DFT results

| formula | symmetry | system | theory | remark | D(E) averaged from about 0.2 eV below to about 0.2 eV above E_F [states/eV per atom] |
|---|---|---|---|---|---|
| hexagonal La3Pt2CuIn3 | P-62m | (10-10) slab, 13.3 Å film | HSE06 | - | 0.561 |
| NbMoSi | Pnma | (001) surface, 12.0 Å film | PBEsol | - | 0.832 |
| orthorhombic Ti3TaW4 | Cmm2 | (100) slab, 7.9 Å film | r2SCAN | - | 1.115 |
| monoclinic Ir3Cu4Al3 | P2/m | (100) slab, 22.5 Å film | r²SCAN+SOC | doubtful: the cells may differ in a second way, such as a distortion that only some of them made, so their differences needn't come from the stated change | 0.428 |